At the PBEsol level, Mg2Ge3O8 (C2/m) shows a formation energy of -2.1 eV per atom.
According to r2SCAN+rVV10, the Li_Co defect (site 1 of 2) in Co3Se4O10Cl2 (C2/m) (1 in 6) has a calculated widest gap near the Fermi level of 1.143 eV and a calculated gap between filled and empty levels of 0.000 eV.
At the r2SCAN+rVV10 level, the Co_Cu defect in WPt9Cu2 intermetallic (P4/mmm) (1 in 8) shows a density of states within about 0.4 eV of the Fermi level of 0.845 states/eV per atom, a spin polarisation near the Fermi level of -2.02 % and a largest spin moment on one atom of 2.376 μB.
According to HSE12s, the (100) surface plane of ScCuSe2 (scandium copper selenide) (C2/m) (12.5 Å film) has an electron affinity of 3.7 eV.
At the r2SCAN+SOC level, the V_Ge^0 defect (site 2 of 4) in CaGe2 (calcium digermanide) (P-3m1) (36-atom cell, Ge-rich) (remark: doubtful: it includes the strain energy of another functional's geometry) shows a formation energy of 2.3 eV.
According to HSE06, a (010) slab of Sc5HfZn6 intermetallic (about 14 Å thick ({110} on the underlying cubic axes), with Zr for the outermost Sc) has a density of states within about 0.2 eV of the Fermi level of 0.675 states/eV per atom.
According to r²SCAN, the V_Cu^0 defect in MgPdCuO4 (magnesium palladium copper oxide) (Imma) (28-atom cell) has a mean outward shift of the defect site's first shell of neighbours of 0.162 Å and a largest shift of a host atom of 0.210 Å.
According to PET-MAD-S 1.6 (machine-learned potential), the In_Si defect (next to 4 Si and 4 Zr) in ZrSi2 (zirconium disilicide) (C2/c) (1 in 20) has a substitution energy of 0.8 eV.
At the PBEsol level, Ge4Sn4SeSTe6 (I4mm) shows a volume of 27 Å³ per atom.
At the r²SCAN level, TiP2S6 (R3) shows a calculated smallest direct gap of 1.619 eV.
At the HSE06 level, Ga3PAs2(110) surface (Cmc21) (11.6 Å film) shows a calculated smallest direct gap of 2.168 eV.
At the PBEsol level, the B_i^0 defect in CrMnRh6 intermetallic (P-6m2) (24-atom cell) (remark: doubtful) shows a density of states within about 0.4 eV of the Fermi level of 1.116 states/eV per atom, a spin polarisation near the Fermi level of 17.19 %, a net spin moment of the cell of 6.479 μB and a largest spin moment on one atom of 2.713 μB.